DFT results

formula  space group  system  method  remark  result
bare (110) face of molybdenum  -  reaction ZnEt2 → C4H9Zn* + H* (by C-H scission; ZnEt2 = diethylzinc), 1.12 nm² cell, gas at 10 Pa  transition-state theory on r2SCAN+rVV10  this method missed its lab check on sticking probabilities; with estimated vibrations  Arrhenius activation energy of the reaction from the adsorbed state (250 °C) 0.22 eV; log10 of the prefactor of the reaction from the adsorbed state in s⁻¹ (250 °C) 13.3; log10 of the rate constant of the reaction from the adsorbed state in s⁻¹ (250 °C) 11.2; log10 of the reaction probability per collision (250 °C) 0.0
gaseous BMeI2  -  name: diiodo(methyl)borane  r2SCAN-D4//ωB97X-D3(BJ)  this method's mean absolute error is over its lab check's limit  vertical ionization energy 8.94 eV
C2H4 adsorbed on Si-terminated t-WSi2(112)  -  -  detailed balance with unit sticking on rev-vdW-DF2  this method missed its lab check on binding energies  log10 of the desorption rate constant in s⁻¹ (200 °C) 3.0; log10 of the desorption rate constant in s⁻¹ (300 °C) 5.4; log10 of the desorption rate constant in s⁻¹ (400 °C) 7.1
trimethyl(pyrrolidino)silane adsorbed on Si0.5Ge0.5(100)-(2×1), with one H on each dimer atom  -  coverage 0.82 per nm², intact  r2SCAN+rVV10  one random arrangement of the alloy  shortest nonbonded distance from adsorbate N to surface H 2.30 Å
amorphous HfO2 with 6.7 OH per nm²  -  reaction Ti(NMe2)4 → Ti(NMe2)3* + NMe2* (Ti(NMe2)4 = tetrakis(dimethylamido)titanium), 1.19 nm² cell  r2SCAN+rVV10  this method missed its lab check on barriers; a lower path may exist; includes a rearrangement of the surface; one patch of a glass that a learned potential made  activation barrier (from the adsorbed state) 1.07 eV
WO2Cl2 (tungsten dichloride dioxide)  Pmc21  -  RPBE//rev-vdW-DF2  not checked against measurements; has imaginary modes  formation energy (from solid W and O₂ gas and Cl₂ gas) -1.5 eV per atom
gaseous InHCl⁻  -  singlet, anion of: chlorohydridoindium  ωB97X-D3(BJ)  -  zero-point energy 0.124 eV
polar Pca2₁ Hf0.5Zr0.5O2 containing La on 6.25% of cation sites together with compensating O-site vacancies on 1.56% of O sites  -  (001) film at -3% biaxial strain, one quasi-random Hf15Zr15La2O63 cell, uniform polarization reversal through the tetragonal structure  HSE06 on r2SCAN+rVV10 geometries  not checked against measurements; the tetragonal structure is distorted  switching barrier 57.2 meV per formula unit